Calculated properties

When the (110) surface of Co2Ni in Cmcm (ending in CoNi over 2 Co) is calculated with r2SCAN meta-GGA, the γ_surf is 2.7 J m-2.

When the (110) surface plane of strontium platinum iridium oxide (Sr2PtIrO6) in C2/m (terminated by half a plane of Pt, with O beneath) is calculated with r2SCAN meta-GGA, the γ_surf is 1.3 J m-2.

We ran r2SCAN meta-GGA on the (001) surface plane of Pd2Al intermetallic in Pnma (Pd-terminated, with Al beneath) and found that its γ_surf is 1.7 J m-2.

When CaAl2O7B2 (01-18) in R-3c (O-terminated, with Al, O and O beneath) is calculated with r2SCAN meta-GGA, the γ_surf is 0.9 J m-2.

When the (110) surface plane of Ca2Pd2In intermetallic in C2/c (terminated by half a plane of Ca, with Pd beneath) is calculated with r2SCAN meta-GGA, the γ_surf is 0.9 J m-2.

When the (001) surface plane of SrPdPt intermetallic in Imma (terminated by half a plane of Pd, with Sr beneath) is calculated with r2SCAN meta-GGA, the γ_surf is 1.2 J m-2.

When olivine-type MgLiAsO4 (010) (terminated by half a plane of Li, with O beneath) is calculated with r2SCAN meta-GGA, the γ_surf is 0.8 J m-2.

When the (010) surface plane of BaInGa intermetallic in C2/m (BaInGa-terminated, with BaInGa beneath) is calculated with r2SCAN meta-GGA, the γ_surf is 0.7 J m-2.

We ran r2SCAN meta-GGA on the (10-10) surface plane of calcium tin nitride (Ca9Sn3N2) in P-3m1 (terminated by half a plane of CaSn, with 2 Ca beneath) and found that its γ_surf is 0.8 J m-2.

We ran r2SCAN meta-GGA on BaGeF6 (11-20) in R-3 (F-terminated, with F and F beneath) and found that its γ_surf is 0.3 J m-2.

We ran r2SCAN meta-GGA on the (31-1) surface plane of calcium zirconium oxide (Ca2Zr3O8) in C2/m (O-terminated, with O and ZrO beneath) and found that its γ_surf is 0.9 J m-2.

We ran r2SCAN meta-GGA on the (101) surface of Sr3Al2O6 in I4/mmm (ending in AlO over O) and found that its γ_surf is 1.0 J m-2.

When C6H8MnO4 (010) in C2/c (MnH2O2-terminated, with 2 H beneath) is calculated with r2SCAN+rVV10, the γ_surf is 0.3 J m-2.

When the (101) surface plane of neptunium selenide (Np2Se5) in P4_2/nmc (terminated by half a plane of Se, with NpSe beneath) is calculated with r2SCAN meta-GGA, the γ_surf is 0.6 J m-2.

We ran r2SCAN meta-GGA on ordered In0.125Ga0.875As (100) in F-43m (terminated by half a plane of Ga, with 4 As beneath) and found that its γ_surf is 0.9 J m-2.

We ran r2SCAN+rVV10 on α-GeS (001) (S-terminated, with Ge beneath) and found that its γ_surf is 0.5 J m-2.

When the (20-1) surface plane of barium iron platinum oxide (Ba3Fe2PtO9) in C2/m (terminated by half a plane of BaO, with FeO2, BaO and PtO2 beneath) is calculated with r2SCAN meta-GGA, the γ_surf is 1.0 J m-2.

We ran r2SCAN meta-GGA on the (100) surface of SrGd2O4 in Pnma (ending in half a plane of Sr over O, O and Gd) and found that its γ_surf is 1.1 J m-2.

When the (20-1) surface of MnTa2Te6 in C2/m (ending in Te over 2 Te) is calculated with r2SCAN+rVV10, the γ_surf is 0.2 J m-2.

We ran r2SCAN meta-GGA on Bi2OS2 (010) in Cmc2_1 (S-terminated, with Bi beneath) and found that its γ_surf is 0.3 J m-2.

When Sr2GeO4 (001) in P2_1/c (SrO-terminated, with O beneath) is calculated with r2SCAN meta-GGA, the γ_surf is 0.8 J m-2.

When the (100) surface of RuSeS in P213 (ending in SeS over Ru) is calculated with r2SCAN meta-GGA, the γ_surf is 1.1 J m-2.

We ran r2SCAN meta-GGA on Sr2CaB2O6 (001) in C2/m (Sr-terminated, with 2 O beneath) and found that its γ_surf is 0.6 J m-2.

We ran r2SCAN+rVV10 on the (010) surface plane of yttrium iridium iodide (Y6IrI10) in P-1 (I-terminated, with I and Y beneath) and found that its γ_surf is 0.2 J m-2.

When C7H3NO4Pb (100) in P2_1/c (terminated by half a plane of H, with H beneath) is calculated with r2SCAN+rVV10, the γ_surf is 0.1 J m-2.

We ran r2SCAN meta-GGA on the (001) surface plane of thulium palladium silicide (TmPd2Si2) in I4/mmm (terminated by half a plane of Tm, with Si beneath) and found that its γ_surf is 1.9 J m-2.

When inverse perovskite AuK3O (100) (terminated by half a plane of KAu, with K2O beneath) is calculated with r2SCAN+rVV10, the γ_surf is 0.4 J m-2.

When Zr5Si3N (10-10) in P6_3/mcm (Si-terminated, with Zr beneath) is calculated with r2SCAN meta-GGA, the γ_surf is 2.0 J m-2.

We ran r2SCAN meta-GGA on the (100) surface of ZrW2 in Fd-3m (ending in half a plane of W over Zr) and found that its γ_surf is 3.3 J m-2.

We ran r2SCAN+rVV10 on the (010) surface plane of tantalum telluride (TaTe3) in Cmcm (Te-terminated, with 2 Te beneath) and found that its γ_surf is 0.2 J m-2.

We ran r2SCAN+rVV10 on the (010) surface of CsFe2Se3 in Cmcm (ending in Cs over Se) and found that its γ_surf is 0.2 J m-2.

When the (111) surface plane of nickel gallium oxide (Ni2GaO4) in Fd-3m (terminated by half a plane of Ni, with Ga beneath) is calculated with r2SCAN meta-GGA, the γ_surf is 1.8 J m-2.